First-principles data

## O vacancy near the SiO2/Si3N4 interface, at a depth of 1.5 Å in amorphous SiO2 from interface 1, 2-fold coordinated by Si
TASK results
remark: one site in one model; one charge is only metastable; includes a wider rearrangement of the stack; not converged with the cell's size; the same calculation in HSE06 missed its lab check
(+2/0) charge transition level above the VBM of amorphous Si3N4: -0.44 eV